Q: What does r2SCAN give for SrMg2GaGe (I4mm, No. 107)?
A: The nearest neighbours (Ga–Ge) is 2.53 Å, the nearest neighbours (Mg–Ge) is 2.78 Å and the nearest neighbours (Sr–Ge) is 3.41 Å.

Q: What does r2SCAN give for HoErCF2 (P3m1, No. 156)?
A: The nearest neighbours (Er–F) is 2.35 Å, the nearest neighbours (Ho–F) is 2.36 Å and the nearest neighbours (Er–C) is 2.48 Å.

Task: estimate the r2SCAN result for Sr2Au4In2Ga (I4/mmm, No. 139).
Answer: nearest neighbours (Au–Ga) 2.56 Å, nearest neighbours (In–Ga) 2.85 Å and nearest neighbours (Sr–Au) 3.33 Å

Task: estimate the r2SCAN result for Nb2V2W3 (C2/m, No. 12).
Answer: nearest neighbours (W–W) 2.67 Å, nearest neighbours (V–W) 2.68 Å and nearest neighbours (Nb–W) 2.72 Å